First-principles data

compound & symmetry & case & functional & remark & result & experiment \\
\hline
Mg$_{4}$SSe$_{2}$Te & I$\bar{4}$2m & - & r²SCAN-L & - & V/N 27 A^3/atom & - \\
lithium gold fluoride (Li$_{3}$AuF$_{6}$) & R3 & - & SevenNet-0 (machine-learned potential) & - & lowest zone-center optical phonon frequency (negative if imaginary) -194.7 cm⁻¹ & - \\
rock-salt thallium chloride & - & (110) plane strained biaxially by -1% & GW (G0W0@r²SCAN) & - & calculated bandgap 3.6 eV & unstrained TlCl (cubic, Pm-3m): band gap 3.2 eV \\
Mn$_{2}$Fe$_{3}$In$_{4}$ intermetallic & P$\bar{3}$m1 & pressurized to 12 GPa & r²SCAN & - & total magnetic moment per atom 1.6 μB per atom & - \\
Al$_{4}$Ga$_{4}$Te$_{3}$SeS$_{4}$ & P3m1 & -4.5% [11$\bar{2}$0] uniaxial strain & HSE06+D3 & - & average Poisson strain 0.968 % & - \\
magnesium tin antimonide (MgSn$_{2}$Sb$_{2}$) & R$\bar{3}$m & - & r²SCAN+D3(BJ) & - & calculated bandgap 0.0 eV & - \\
MgFe$_{2}$Pd$_{9}$ intermetallic & I4/mmm & ordering with I4/mmm symmetry, 67% of pairs unlike & r²SCAN & - & heat of formation -0.3 eV/atom & - \\
LiNbWO6 & P-421m & - & MS2 & - & hole effective mass (harmonic mean over directions) 2.688 m₀; median photon energy of the optical transitions 5.792 eV & - \\
Ag$_{3}$Cu$_{3}$Sn$_{2}$ intermetallic & R3m & - & r²SCAN & - & heat of formation 0.1 eV/atom & - \\
barium strontium iron oxide (BaSr$_{2}$FeO$_{5}$) & Immm & (110)-layered antiferromagnetic order & GGA-PBEsol & doubtful & total magnetic moment per atom 0.0 μB per atom & - \\
VPt2S6 & P-3m1 & at 4 GPa & rev-vdW-DF2 & - & lattice parameter a 3.482 Å; unit-cell edge length c 14.43 Å; mass per unit volume 6.943 g cm⁻³; mean NN distance 2.382 Å; shortest Pt nearest-neighbour distance 2.370 Å; distance from Pt to its farthest first-shell neighbor 2.377 Å & - \\
CaSr$_{2}$NSb & Imma & - & r²SCAN & - & hole effective mass (harmonic mean over directions) 0.226 m₀; highest Γ-point phonon frequency of the simulation cell 406.4 cm⁻¹ & - \\
Pb$_{3}$P$_{2}$Se$_{6}$ & P$\bar{3}$ & - & r²SCAN & - & V/N 29 A^3/atom & - \\
Sc$_{2}$SnSe$_{2}$Te$_{2}$ & C2 & chemically ordered, C2 & revTPSS & - & hole effective mass (harmonic mean over directions) 0.333 m₀ & - \\
Sn$_{2}$Ta$_{2}$S$_{7}$Se & P3m1 & pressurized to 1 GPa & HSE06+D3(BJ) & - & calculated bandgap 0.0 eV & - \\
aluminum tin tantalum oxide (AlSn$_{2}$TaO$_{6}$) & Fm$\bar{3}$m & - & SevenNet-0 (machine-learned potential) & without LO-TO splitting & highest phonon wavenumber at q = 0 (without LO–TO splitting) 869 cm⁻¹ & - \\